According to rev-vdW-DF2, SiH4 adsorbed on Si-terminated CoSi2(111) precovered with 9.9 Cl per nm² (1.12 nm² cell) (remark: this method missed its lab check on clean surfaces; the surface itself rearranges; the layer has a lower arrangement that the search missed; may include a further rebuilding of the surface) has an adsorption energy ΔE$_{ads}$ (exothermic negative) of -0.18 eV and an adsorption energy difference from the bare surface (positive if weaker) of 0.03 eV.